Calculated properties

Task: estimate the EAM (force field) result for PtAg3Cu4 [Pmm2] (+1.5% biaxial strain in the (100) plane).
Answer: E_strain 1.384 meV/atom and average of the two in-plane principal stresses (tension taken as positive) 0.942 GPa

Q: What does PBEsol give for HgAsP [C2] (-1.2% uniaxial strain along [010]) (remark: doubtful)?
A: The E_strain is 1.051 meV/atom.